Computed values

formula & symmetry & system & functional & remark & result \\
\hline
Ba₅Cd₃Zn₃ & P-6m2 & - & PET-OMat-S (machine-learned potential) & - & bulk modulus 19 GPa \\
Ba2Si & Pnma & (001) surface, 14.9 Å film & hybrid DFT (HSE06) & - & calculated band gap 0.3 eV \\
GaIn₂O₆Sc & Cm & - & DFT (r2SCAN) & - & lattice constant a 11.57 Å; lattice constant b 3.193 Å; lattice constant c 6.864 Å \\
CoH₃Lu(100) & Cmcm & thickness t = 5.3 Å & DFT-PBEsol & doubtful & spin polarisation near the Fermi level 0.49 % \\
IrSnZr & P-62c & Ir-site Mn (10-fold site), 1 out of 12 & hybrid DFT (HSE06) & doubtful: it includes the strain energy of another functional's geometry & substitution energy 4.2 eV \\
AsSb₃Se₆ & P2₁/m & atomically thin sheet, 1-layer & HISS & - & electron affinity 4.2 eV \\
ordered Cd₀.₂₅Zn₀.₁₂₅Hg₀.₆₂₅S₀.₂₅Te₀.₇₅ & Cm & - & DFT (r2SCAN) & - & energy of mixing from CdHg3STe3 and CdZn3STe3 in the Pmm2 structure 2.170 meV/atom \\
HfPd₆Sc & P6₃/mmc & Sc-site Mn, 1 out of 4 & PET-OMat-S (machine-learned potential) & - & substitution energy 2.5 eV \\